Calculated properties

| Compound | Symmetry | System | Theory | Remark | Result |
|---|---|---|---|---|---|
| ordered Mg2.5Zn0.5In | C2/m | In_{Mg} (q = 0) (next to 4 In, 6 Mg and 2 Zn), pure-element reservoirs, 32-atom supercell | HSE06 | doubtful: it includes the strain energy of another functional's geometry | formation energy 0.02 eV |
| MnAu7 | I4/mmm | - | PBEsol | - | a 5.759 angstrom; lattice parameter c 8.091 angstrom |
| (0 1 0) CdZn3S3Se surface | Cm | 9.8 Å thick | HSE06 | - | computed minimum direct band gap 3.204 eV |
| Ti5AuIn4 | P4/mmm | neutral In-on-Ti antisite (site 2 of 3), 40-atom cell | PBEsol | - | density of states N(E) averaged over approximately EF ± 0.4 eV 0.882 states/eV per atom |
| (1 1 0) Mn2GaGe surface | I4mm | 3.8 Å thick | r2SCAN | - | ⟨dNN⟩ 2.502 angstrom; z_max − z_min of the slab's atomic positions 3.008 angstrom; minimum nearest-neighbour distance 2.421 angstrom |
| ScAsO3 | R3m | - | LDA | - | CBM effective mass 0.96 m_0 |
| Pb2CdS3 | Imm2 | - | PBEsol | - | heat of formation -0.54 eV/atom |
| V3MnIr4 | Cmmm | Ru_{Ir} (site 2 of 2), 1-in-16 replacement | r2SCAN | doubtful | density of states N(E) averaged over approximately EF ± 0.4 eV 0.712 states/eV per atom; spin polarization near EF -23.91 %; total magnetic moment per cell 2.188 μ_B; max. atomic spin moment ms 3.314 μ_B |
| beryllium dihydride | I-42d | V_{H} (q = 0), supercell of 48 atoms | HSE06 | - | computed width of the largest electronic gap close to EF 2.175 eV; computed HOMO-LUMO gap 2.175 eV; total magnetic moment per cell 1 μ_B; max. atomic spin moment ms 0.057 μ_B |
| (11-20) InBP2 surface | R3m | 9.1 Å thick | HSE06 | doubtful: this k-mesh is coarse for a metal | E_vac − E_CBM 4.09 eV |
| Sc2SiSe | Cmcm | - | HSE06 | - | density of states N(E) averaged over approximately EF ± 0.2 eV 0.358 states/eV per atom |
| (0 0 1) V2Al3 surface | P4132 | 11.6 Å thick | LDA | - | density of states N(E) averaged over approximately EF ± 0.2 eV 0.869 states/eV per atom |
| (0 1 0) Ti3Ru3Ni2Al2 surface | Amm2 | 8.3 Å thick | PET-OMat-S (machine-learned potential) | - | surface energy γ 2.05 J m-2 |
| Sc3Ru2Pt | P4/mmm | (110) surface, 9.1 Å film | MACE-MPA-0 (machine-learned potential) | - | surface energy γ 1.67 J m-2 |
| (1 0 0) BaGa4 surface | I4/mmm | 6.8 Å thick | r2SCAN | - | ⟨dNN⟩ 2.814 angstrom; z_max − z_min of the slab's atomic positions 4.897 angstrom; minimum nearest-neighbour distance 2.629 angstrom |
| FeIr3 | Pm-3m | Ni_{Fe}, 1-in-8 replacement | r2SCAN+rVV10 | - | density of states N(E) averaged over approximately EF ± 0.4 eV 0.945 states/eV per atom; spin polarization near EF 15.30 %; total magnetic moment per cell 27.61 μ_B; max. atomic spin moment ms 3.279 μ_B |
| (1 0 0) ZrNi2Cu surface | I4/mmm | 5.7 Å thick | LDA | - | vacuum work function 4.22 eV |
| RuNbO4 | I41md | - | HSE06 | doubtful: it includes the strain energy of another functional's geometry | heat of formation -2.01 eV/atom |
| TiAu2Cu | P4/mmm | Pd_{Au}, 1-in-16 replacement | PBEsol+DMFT | - | maximum long-time d-shell magnetic moment in the paramagnetic phase 0.477 μ_B; largest equal-time local magnetic moment of any d shell 1.688 μ_B |
| silver orthothiophosphate | Pmn21 | Sn_{Ag} (site 1 of 2), 1-in-12 replacement | r2SCAN+D3(BJ) | - | substitutional energy 0.94 eV |
| (1 1 0) OsRuP4 surface | P2/m | 5.0 Å thick | SevenNet-0 (machine-learned potential) | - | surface energy γ 0.57 J m-2 |
| (10-10) LaVN2 surface | P3121 | 16.0 Å thick | HSE12s | doubtful | vacuum work function 2.93 eV |
| (11-20) Y2RhZn6 surface | P-3m1 | 8.4 Å thick | HSE12s | - | density of states N(E) averaged over approximately EF ± 0.2 eV 0.512 states/eV per atom |
| Sc6RuTeSe | P-6 | - | PBEsol | - | atomic volume 20.3 Å³/atom |